DFT results

## SrB2Se4 [R-3]
r²SCAN+rVV10 results
me*: 1.40 m_e

## trigonal KCaPuCl₆ [P3̄1c]
r²SCAN+rVV10 results
volume per atom: 31.2 Å3/atom

## triclinic C₆H₆CdN₄O₄ [P1̄]
r²SCAN+rVV10 results
intralayer electron effective mass: 5.0 m_e
conduction-band density-of-states effective mass: 6.9 m_e
effective DOS Nc (T = 300 K): 4.5e+20 cm^-3
CB1–CB2 separation: 0.10 eV
valence-band hole effective mass: 6.8 m_e
in-plane mh*: 5.3 m_e

## orthorhombic Pd₂Cu₃Zn₃ [Pmmm]
DFT-r2SCAN results
absorptive part ε2 of the interband dielectric function averaged from 800 to 2500 nm: 34

## hexagonal RbBrF₂ [P6₃/mmc]
r²SCAN shifted to the HSE06 gap results
no(589 nm): 1.41
real part of the refractive index for E ∥ c at 589 nm: 1.74

## rhombohedral KPdF₆ [R3̄m]
DFT-r2SCAN results
R(450 nm): 8 %
R(550 nm): 4 %
R(633 nm): 10 %
R(650 nm): 10 %

## SmTbO2Br2 [P4mm]
r²SCAN+rVV10 shifted to the HSE06 gap results
no(589 nm): 2.08
real part of the refractive index for E ∥ c at 589 nm: 1.99

## triclinic Na₂Ni(C₅O₅)₂·6H₂O [P1̄]
r²SCAN+U+rVV10 results
conduction-band density-of-states effective mass: 17 m_e
effective DOS Nc (T = 300 K): 1.8e+21 cm^-3
energy separation to the next conduction band of the same spin: 0.00 eV
energy separation to the opposite-spin conduction band minimum: 0.01 eV
valence-band hole effective mass: 2.8 m_e
m*_DOS,h: 2.3 m_e

## SrLuCuTe3 [Cmcm]
DFT-HSE06 results
calculated band-gap energy: 1.25 eV

## monoclinic SrOsO₃ [C2/m]
DFT-HSE06 results
maximum absolute local magnetic moment on Os (atomic-sphere integration): 0.60 μB
maximum absolute local magnetic moment on O (atomic-sphere integration): 0.15 μB

## tetragonal K₃Cu₂Br₇ [I4/mmm]
r²SCAN+U+rVV10 results
ε″ (interband, 0.5 eV): 6.7
ε″ (interband, 0.75 eV): 6.5
ε″ (interband, 1 eV): 8.6
ε″ (interband, 1.25 eV): 5.1
ε″ (interband, 1.5 eV): 2.3
ε″ (interband, 2 eV): 1.0

## Fr2Li3GaO4 [Ibam]
DFT-r2SCAN results
E above hull: 0.0 meV per atom
theoretical density: 6.40 g/cm3
SOC-corrected formation energy: -1.859 eV/atom

## Sr5Ga9 [R-3m]
DFT-r2SCAN results
color coordinate L*: 81
a* coordinate in CIELAB color space: 0.00
yellowness (b*): 0.00
CIELAB chroma: 0.00

## VOBr [Pmmn]
r²SCAN+U+rVV10 results
highest spin moment in any atom-centred sphere: 1.52 μB

## orthorhombic Ba₂CaMnN₄ [Pbca]
DFT-r2SCAN results
Mn quadrupolar coupling magnitude: 33.0 MHz
highest NQR transition frequency for Mn: 8.96 MHz

## orthorhombic MnCo₂Ni₅ [Fmm2]
DFT-r2SCAN results
d ln M/d ln V: 0.51
bulk modulus −V(∂P/∂V): 198 GPa